We ran PBEsol on CoNi3Fe2 in P2/m and found that its mean bond length between the Fe site and its 11 nearest neighbours is 2.472 Å.